DFT results

[PBEsol] orthorhombic Ta6MoW3 (Amm2) (remark: without LO-TO splitting): maximum zone-center phonon frequency (no LO-TO splitting) = 216 cm^-1
[HSE06] hexagonal dipotassium diselenide (P63/mmc), keeping the KTe lattice (remark: without LO-TO splitting): maximum zone-center phonon frequency (no LO-TO splitting) = 260 cm^-1
[mBEEF] trigonal In2Al4P3As3 (P3m1): hole eff. mass (directional harmonic avg.) = 0.341 m_e
[PET-OMAD-S+D3(BJ) (machine-learned potential)] trigonal SnInPSe (P3m1): heat of formation = -0.19 eV per atom
[MACE-MPA-0 (machine-learned potential)] rhombohedral LaZnPO (R-3m): heat of formation = -1.98 eV per atom
[PBEsol+D3(BJ)] monoclinic Ba2Bi2O2S3 (C2/m): calculated energy gap = 1.56 eV
[r²SCAN] Zn4SeS2Te (Pmm2) (remark: doubtful: it includes the strain energy of another functional's geometry): heat of formation = -0.60 eV per atom
[r²SCAN] orthorhombic Sr4InGa5Si2 (Imm2): V/N = 25.7 Å^3/atom